* SnGeSe4 in P2/m: rev-vdW-DF2 (remark: doubtful) average DOS within approximately ±0.2 eV of the Fermi level 0.163 states/eV per atom
* CuGaSSe in P3m1, (11-20) face, 5.9 Å film: DFT-PBE IP 5.17 eV